Computed values

According to PBE+U, cubic MnZnNi$_4$O$_8$ [F-43m, #216] has a highest spin moment of any atom of 4.070 μ_B.
At the DFT-PBEsol level, hexagonal TiMoN$_2$ [P6$_3$/mmc, #194] (at 8 GPa) shows a lattice parameter a of 2.808 Å, a lattice parameter c of 11.01 Å, a crystal density of 7.589 g/cm^3, a mean nearest-neighbour distance of 2.117 Å, a shortest Mo nearest-neighbour distance of 2.148 Å and a longest center-to-vertex distance in the Mo coordination polyhedron of 2.148 Å.
At the DFT-PBE level, trigonal B$_2$NSb [P3m1, #156] (+1% biaxial strain in the (0001) plane) shows an electronic density of states at the Fermi level N(E$_F$) of 0.231 states/eV per atom, an energy relative to the unstrained structure of 1.687 meV per atom and an average in-plane normal stress (+ tensile, − compressive) of 2.385 GPa.
At the DFT-PBEsol level, trigonal Pd$_4$Au$_3$Ag$_2$Sn$_3$ [P-3m1, #164] shows a theoretical VBM–CBM gap of 0.00 eV.